Simulation summary

formula & space group & method & remark & result \\
\hline
La$_{5}$AuGa$_{2}$ & I4/mcm, no. 140 & r2SCAN & - & net spin moment (with spin-orbit coupling) 0.79 μB per formula unit \\
Cs$_{2}$NdTmSe$_{4}$ & P2/m, no. 10 & r2SCAN+rVV10 & 4f levels left out & theoretical band gap 2.05 eV \\
BaZr$_{2}$S$_{4}$ & Cmcm, no. 63 & HSE06 & - & theoretical band gap 0.00 eV \\
La$_{3}$IrSe$_{2}$ & Fddd, no. 70 & r2SCAN+rVV10 & - & electrons per atom (filled shells, La 5d) 2.0; band centre from the Fermi level (filled shells, La 5d) -2.97 eV; electrons per atom (filled shells, La 4f) 0.2; band centre from the Fermi level (filled shells, La 4f) -2.55 eV; electrons per atom (filled shells, Ir 5d) 8.0; band centre from the Fermi level (filled shells, Ir 5d) -2.70 eV \\
Na4Co7(PO4)6 & Cm & r2SCAN+U shifted to the HSE06 gap & - & onset of direct absorption at 1 per μm 4.93 eV; theoretical onset above band gap 0.82 eV; onset of direct absorption at 10 per μm 6.24 eV; direct absorption at 589 nm 0.00 per μm; efficiency of an ideal solar cell 0.5 μm thick by direct absorption 0.0 % \\
RbKSn$_{2}$Br$_{6}$ & R3, no. 146 & r2SCAN with spin–orbit coupling & - & valence spin splitting 29 meV; valence spin splitting coefficient α 0.46 eV Å; conduction spin splitting 160 meV; conduction spin splitting coefficient α 1.1 eV Å \\
Ti$_{4}$CrRu$_{3}$ & P4/mmm, no. 123 & r2SCAN & - & resistivity times mean free path along worst axis 32.5 ×10⁻¹⁶ Ω m² \\
La$_{2}$Ru$_{2}$Cu & Immm, no. 71 & r2SCAN & elastically unstable & elastic constant (C11) 117 GPa; elastic constant (C12) 102 GPa; elastic constant (C13) 61.5 GPa; elastic constant (C22) 152 GPa; elastic constant (C23) 73.9 GPa; elastic constant (C33) 161 GPa \\
BaCuVTe3 & Cmcm & r2SCAN+rVV10 & - & nearest neighbours (Cu–Te) 2.57 Å; nearest neighbours (V–Te) 2.84 Å; nearest neighbours (Ba–Te) 3.48 Å \\
ZnCrO$_{4}$ & P2$_{1}$/c, no. 14 & r2SCAN shifted to the HSE06 gap & - & onset of direct absorption at 1 per μm 3.70 eV; theoretical onset above band gap 0.11 eV; onset of direct absorption at 10 per μm 3.90 eV; direct absorption at 589 nm 0.00 per μm; efficiency of an ideal solar cell 0.5 μm thick by direct absorption 0.6 % \\
ScHfIr6 & P4/mmm & r2SCAN & - & field gradient Vzz (Sc) 0.02 ×10²¹ V/m² \\
LaYAl$_{2}$ & Imm2, no. 44 & r2SCAN & - & volume 25.7 Å³/atom \\
MgZnF4 & Pnc2 & r2SCAN & - & quadrupole coupling size (Zn) 3.96 MHz; highest NQR line (Zn) 1.17 MHz \\
Na2(HF2)F2 & P2/m & r2SCAN shifted to the HSE06 gap & - & onset of direct absorption at 1 per μm 4.23 eV; theoretical onset above band gap 0.04 eV; onset of direct absorption at 10 per μm 4.93 eV; direct absorption at 589 nm 0.00 per μm; efficiency of an ideal solar cell 0.5 μm thick by direct absorption 0.0 % \\
La3Se5 & P63/mcm & r2SCAN+rVV10 & - & nearest neighbours (La–Se) 2.99 Å; nearest neighbours (Se–Se) 2.99 Å \\
LaRhGeSi & P2$_{1}$/m, no. 11 & r2SCAN & - & formation energy -1.00 eV/atom \\